DFT results

cubic Mg4P6Sb12S (I-43m, no. 217) was studied in MACE-MPA-0 (machine-learned potential), where its energy of formation equals 0.14 eV per atom. tetragonal MgCuPd2 (P4/mmm, no. 123) was studied in MS1, where its energy of formation equals -0.49 eV per atom.